Crystal & Space group & Method & Remark & DOS within ~0.2 eV of EF [states/eV per atom] \\
\hline
NbTi₃Ge₄ (niobium titanium germanide) & Pmmm, #47 & SCAN & - & 0.498 \\
InCuO (indium copper oxide) & Cmme, #67 & PBEsol & doubtful & 0.111 \\